gaseous SnClBr2, name: dibromochlorotin
functional: binary-encounter-Bethe (BEB) theory on G0W0 levels//ωB97X-D3(BJ)
remark: not checked against measurements
electron energy at the peak of the ionization cross section: 60 eV

an O vacancy with 2 N in place of 2 O beside it near the interface of amorphous HfO2 on amorphous In2O3, 0.6 Å into the amorphous In2O3 from interface 1
functional: HSE06
remark: one site in one model; shallow levels aren't counted; the defect moves or rebonds away from this site; includes a wider rearrangement of the stack; a more oxidized form may be more stable
stable charge with the Fermi level at the VBM of amorphous In2O3: 6 e

hydroxylated α-cristobalite SiO2(101) (single silanols, 4.9 OH/nm²), reaction Al-O-H* + TiCl4 → Al-O-TiCl3* + HCl (next cycle's ligand exchange; following O-H* + AlMe3 → O-AlMe2* + CH4 and then O-AlMe2* + H2O → O-AlMe(OH)* + CH4 and then O-AlMe(OH)* + H2O → O-Al(OH)2* + CH4; the grafted Al is bonded to one O and one OH of the surface), 1.63 nm² supercell
functional: HSE06-D3(BJ)//r2SCAN+rVV10
remark: the starting surface has a lower form
computed gap of the thin slab with its surface states (before the step): 7.22 eV
highest occupied level of the slab (before the step, relative to vacuum): -8.48 eV
lowest unoccupied level of the slab (before the step, relative to vacuum): -1.26 eV
computed gap of the thin slab with its surface states (at the transition state): 4.20 eV
computed gap of the thin slab with its surface states (after the step, with any gaseous product gone): 5.26 eV
highest occupied level of the slab (after the step, with any gaseous product gone, relative to vacuum): -9.04 eV

baddeleyite-type HfO2, magnesium-zirconium pair (Mg_Hf–Zr_Hf), charge -1, spin 1/2, about C1 symmetry, nucleus: Zr with 7 O at 1.97 to 2.32 Å, part of the defect, 4.33 Å from the atom with the most spin
functional: HSE06
remark: this charge is never the stable one; the isotropic part lacks core polarization
axial ⁹¹Zr hyperfine coupling b (A∥ = a + 2b): -0.15 MHz

a-Ga-Zn-O (cation ratio Ga:Zn = 2:1), Zn atom (neighbours O at 1.87, 1.94 and 2.01 Å; H at 1.63 Å; nearest metal Ga at 3.00 Å; 1.63 Å from the defect) at interstitial H (charge -1; as H on metal; nearest metals Zn at 1.6 Å, Zn at 1.7 Å, Zn at 2.8 Å, Ga at 3.0 Å and Zn at 3.1 Å)
functional: HSE06 ΔSCF on r2SCAN geometries
remark: not checked against measurements; a learned potential made the glass; usually not the lowest form at this charge; without the cell's charged background, about 0.2 eV higher per unit of positive charge
core-level Zn 2p binding-energy shift (relative to its element's mean in the defect-free film): -0.31 eV

AlTiN2 (I41/amd), gallium interstitial defect (Ga_i), alloy with ordered site occupancies
functional: r2SCAN
Bader charge of Ga: 0.55 e
magnetic moment of Ga: 0 μB
relaxation volume: 23.6 Å³
shortest Ga-N distance: 1.87 Å
shortest Ga-Al distance: 2.09 Å
shortest Ga-Ti distance: 2.42 Å

α-GaN, zinc-beryllium pair (Zn_Ga–Be_i), charge +1, Cs symmetry, local vibrational mode: the highest of 7
functional: HSE06 at r2SCAN's lattice
harmonic wavenumber: 896 cm-1

bixbyite Y2O3, hydrogen-hydrogen pair (H_i–H_i), charge -1, spin 1/2, about C3 symmetry, nucleus: Y with 6 O at 2.26 to 2.32 Å and 1 H at 2.46 Å, 2.46 Å from the atom with the most spin, mean of 3 alike
functional: r2SCAN on HSE06 geometries
remark: this charge is never the stable one
net spin on the atom (in its Voronoi cell): -0.004 electrons

substitutional fluorine impurity (F_O) in amorphous In-Ga-Zn-O of composition In:Ga:Zn = 2:1:3, original O-site coordination: 1 Ga + 3 Zn at 1.87, 1.97, 2.02 and 2.20 Å, respectively
functional: HSE06
remark: a learned potential made the glass; not checked against measurements; one site in one model
Fermi level, counted upwards from the conduction band minimum, at which the ion takes two electrons and parts into a neutral O vacancy and a distant ion (charge +1): 0.96 eV

diffusion of Cu along the (10-11)[1-210] symmetric tilt GB in hcp Ru
functional: RPBE
remark: the same calculation in r2SCAN missed its lab check
activation energy including any defect formation (along [1-210]): 3.58 eV
activation energy including any defect formation (along [10-1-2]): 4.18 eV
activation energy in the easiest direction minus the bulk's: -0.85 eV
activation energy in the easiest direction minus the bulk's, plus the segregation energy: -1.32 eV

monoclinic ZrO2 (P21/c), niobium-vacancy pair (Nb_Zr–Va_O), charge -1, spin 1, on the O site with 4 Zr at a mean 2.21 Å, about C1 symmetry, nucleus: Zr with 6 O at 2.08 to 2.20 Å, 3.31 Å from the atom with the most spin
functional: HSE06
remark: hardly checked against measurements for such a metal; the isotropic part is numerically unsure by about 3 MHz; the isotropic part lacks core polarization
principal ⁹¹Zr hyperfine value (smallest in size): 6.14 MHz
principal ⁹¹Zr hyperfine value (middle in size): 8.75 MHz
principal ⁹¹Zr hyperfine value (largest in size): 11.8 MHz

c-BN, magnesium-magnesium pair (Mg_B–Mg_B), charge -1, spin 1/2, about C2v symmetry, nucleus: N with 2 B at 1.46 Å and 2 Mg at 1.86 Å, with the most spin
functional: r2SCAN on HSE06 geometries
net spin on the atom (in its Voronoi cell): 0.469 electrons

gas-phase dissociation Pd(MeCp)(allyl) → Pd(MeCp) + allyl
functional: PBE0-D3(BJ)//ωB97X-D3(BJ)
remark: not checked against measurements
bond dissociation energy at 0 K: 2.96 eV

clean Ge(100) surface with the p(2×2) buckled-dimer reconstruction, one impact of a neutral 25 eV Ar atom, 0° incidence, line of flight 1.00 Å from Ge located 1.6 Å under the top and 1.57 Å from Ge located 3.0 Å under the top, surface temperature 0 K
functional: r2SCAN molecular dynamics
remark: one trajectory, not a mean
kinetic energy of the atoms that stay (at the run's end, after 544 fs): 5.79 eV
gain in potential energy (at the run's end, after 544 fs): 10.35 eV
energy carried off by the damping that stands for the surrounding solid (at the run's end, after 544 fs): 6.34 eV

Pt diffusion along the Cu(111)/N-terminated WC-type TaN(0001) coincidence interface, periodic interface cell with 4:3 surface cells, 30° between the lattices, TaN strain -0.6% × -0.6%
functional: r2SCAN
remark: this method missed its lab check; an idealized interface
activation energy including any defect formation (along [-101]): 1.99 eV
activation energy including any defect formation (along [1-21]): 1.99 eV
activation energy in the easiest direction minus the bulk's: -0.32 eV
activation energy in the easiest direction minus the bulk's, plus the segregation energy: -0.33 eV

4H-SiC, carbon-site beryllium (Be_C), 4H polytype, charge +4, on the C site with 4 Si at 1.89 Å, atom: Si with 3 C at 1.82 to 1.89 Å and 1 Be at 2.32 Å, 2.1 Å from the defect
functional: PBEsol ΔSCF on r2SCAN geometries
remark: such values missed their lab check; the frozen core may make Si's shifts 10 to 20% too large
core-level Si 2p binding-energy shift (relative to the same site in the perfect crystal): 1.82 eV
core-level Si 2p binding-energy shift (relative to the mean over Si's sites in the perfect crystal): 1.84 eV

adsorbate-free Co(0001), C atom (in C2H5; bonded to 3 H and C, and to Co of the surface) of the adsorbed product of the step ZnEt* → Zn* + Et* (earlier: ZnEt2 dissociates at its bond to Et), at a coverage of 1.19/nm²
functional: PBEsol ΔSCF on r2SCAN+rVV10 geometries
remark: not checked against measurements; the product may have lower forms
core-level C 1s binding-energy shift (relative to C bonded to 3 H and C in gaseous ZnEt2, after adding the adsorbate-free surface's work function): -0.55 eV

MgZnO2 (Pmc21), Pd on Mg's site, an ordered alloy
functional: r2SCAN with HSE06 band edges
remark: a further charge may be stable
highest stable charge: 2 e
lowest stable charge: -1 e

hydroxylated α-Al2O3(0001) surface bearing 15.3 bridging OH per nm², reaction O-SiH(NMe2)2* + H2O → O-SiH(NMe2)(OH)* + HNMe2 (co-reactant's ligand exchange; following O-H* + SiH(NMe2)3 → O-SiH(NMe2)2* + HNMe2; the grafted Si is bonded to one O of the surface), 1.37 nm² supercell
functional: r2SCAN+rVV10
remark: this method missed its lab check on barriers; a higher saddle may lie on the way
activation barrier (from the adsorbed state): 1.93 eV
transition-state energy (relative to the separated reactants): 1.22 eV
reverse barrier (from the adsorbed products): 2.60 eV

BeO (P63mc), WZ, [10-10] tension, other σij = 0
functional: PBEsol
true tensile stress (at 1% tensile strain): 3.87 GPa
true tensile stress (at 2.5% tensile strain): 9.44 GPa
true tensile stress (at 5% tensile strain): 18.2 GPa
true tensile stress (at 7.5% tensile strain): 26.0 GPa
true tensile stress (at 10% tensile strain): 32.6 GPa
true tensile stress (at 12.5% tensile strain): 37.7 GPa

Ga-vacancy defect near the interface of a pseudomorphically strained Al0.25Ga0.75N epilayer on GaN(0001), 1.0 Å into the Al0.25Ga0.75N from interface 2, the N-face (000-1) of GaN against Al0.25Ga0.75N, site bonded to 4 N
functional: TASK
remark: one site in one model; the defect moves or rebonds away from this site; not converged with the cell's size; the same calculation in HSE06 missed its lab check
transition level above valence band of GaN (+3/0): 0.03 eV

amorphous In-Ga oxide (In:Ga = 1:2), O atom (bonded to 1 In and 3 Ga; 3.64 Å from the defect) at an O vacancy holding two H (charge 0; as two H on metals; the missing O was bonded to 1 In and 2 Ga; nearest metals Ga at 2.0 Å, Ga at 2.2 Å, In at 2.3 Å, Ga at 2.8 Å and Ga at 3.5 Å)
functional: r2SCAN
remark: not checked against measurements; a learned potential made the glass; with the core hole its sign may differ
initial-state O 1s binding-energy shift (relative to its element's mean in the defect-free film): 0.18 eV
initial-state O 1s binding-energy shift (relative to the same atom without the defect): 0.06 eV

Ti (P63/mmc), Ti-site Mo at an ⟨a⟩ edge dislocation of the prismatic slip system, b = 1/3⟨11-20⟩, line direction [0001], slip plane (1-100), one defect per 9.2 Å of dislocation line
functional: PBEsol
distance from Mo to its nearest atom (at the core): 2.50 Å
Löwdin charge of Mo (at the core): -0.25 e
distance of its best site from the core's centre: 3.9 Å
excess Voronoi volume of its best site in the clean core: -1.6 %

polar orthorhombic (Pca21) HfO2 with Sc on 6.25% of the cation sites and compensating vacancies on 1.56% of the O sites, in-plane lattice fixed to the polar phase's (001) plane at 0% biaxial strain, most stable orientation of this phase, one Hf30Sc2O63 special quasirandom structure
functional: PBEsol
remark: not checked against measurements
shortest edge of the pseudocubic cell: 5.017 Å
middle edge of the pseudocubic cell: 5.053 Å
longest edge of the pseudocubic cell: 5.221 Å